DFT results

Measurements on unstrained CdSe (P63mc) find a band gap of 1.7 eV (bulk). At the r²SCAN+rVV10 level, hexagonal cadmium selenide (-2% biaxial strain in the (0001) plane) shows a calculated direct band gap of 1.040 eV.
According to r2SCAN, HfZrTiN3 (I4mm, #107) has a c-axis resistivity scaling figure of merit (ρ_0λ) of 19.22 10⁻¹⁶ Ω m².
At the PBEsol level, CoCuIn2 (Fm-3m) shows a C44 of 64.86 GPa, a Drude plasma energy ħω_p averaged over directions of 5.720 eV, a direction-averaged ρλ of 8.845 10⁻¹⁶ Ω m², a polycrystalline Poisson's ratio ν (Hill average) of 0.366, an aggregate compressional wave velocity V_P of 4.311 km/s and a v_t (polycrystal) of 1.983 km/s.
At the PBEsol level, NaCl-type potassium hydride (remark: without LO-TO splitting) shows a highest phonon wavenumber at q = 0 (without LO–TO splitting) of 481 cm-1.